{"formula": "H6NiPdRa2", "sg": "I4mm, no. 107", "xc": "r2SCAN", "ρ [g/cc]": 7.36, "cohesive energy per atom [eV per atom]": 3.01}